{"formula": "AlTaO₄", "sg": "Pbcn", "case": "(010) surface, 11.3 Å thick film", "xc": "DFT-PBEsol", "ionisation energy [eV]": 7.12}
{"formula": "FeB-type TiSi", "case": "(010) surface, 5.5 Å thick film", "xc": "DFT-PBE", "E_surf [J m-2]": 1.90}